Simulation summary

ωB97M-V//ωB97X-D3(BJ) gives the prereaction complex for Si(CH3)3(OCH3)(g) + SiF(OSiH3)3(g) → SiF(CH3)3(g) + Si(OCH3)(OSiH3)3(g) (singlet; second reactant: a molecular model of a fluoride; surface modeled: silica) (remark: not checked against measurements) a ΔH(298 K) relative to separated reactants of -32.3 kJ/mol.
rev-vdW-DF2//r2SCAN+rVV10 gives HfCl4 adsorbed on a full inhibitor layer of butylphosphonic acid (bound by BuPO3H2 + OH* → PC4H10O3* + H2O; 5.6 per nm²), less one molecule per cell, on Cu2O(100) with 5.6 bridging OH per 100 Å² (model for the native oxide on copper) (supercell area of 1.43 nm²) (remark: not checked against measurements; the adsorbed precursor has a lower state, perhaps behind a barrier; the reference layer relaxed to a lower form) an energy of molecular adsorption, with negative values meaning bound of -0.44 eV.
DFT-r2SCAN predicts that P on Co's site in B20 CoSi (space group P213) (remark: not checked against measurements) has a lowest eigenvalue of the elastic dipole tensor (positive for lattice expansion) of 4.7 eV, an intermediate eigenvalue of the elastic dipole tensor (positive for lattice expansion) of 10.7 eV and a highest principal component of the elastic dipole tensor, P_max (positive for expansion of the host) of 20.1 eV.
ωB97M-V//ωB97X-D3(BJ) predicts that the gas-phase ion-pair dissociation e⁻ + MoCl4 → MoCl3⁺ + Cl⁻ + e⁻ (remark: not checked against measurements) has a thermochemical reaction threshold ΔE(0 K) of 8.82 eV.